formula & symmetry & case & method & bond length d of the most stretched Ge–Ge pair at a tensile strain of 12.5% [Å] & bond length d of the most stretched Ge–Ge pair at a tensile strain of 15% [Å] & bond length d of the most stretched Ge–Ge pair at a tensile strain of 17.5% [Å] & bond length d of the most stretched Ge–Ge pair at a tensile strain of 20% [Å] & bond length d of the most stretched Ge–Ge pair at a tensile strain of 22.5% [Å] & bond length d of the most stretched Ge–Ge pair at a tensile strain of 25% [Å] \\
\hline
Ge & Fd$\bar{3}$m & under [210] uniaxial tensile stress & DFT-r2SCAN & 2.582 & 2.609 & 2.638 & 2.659 & 2.679 & 2.695 \\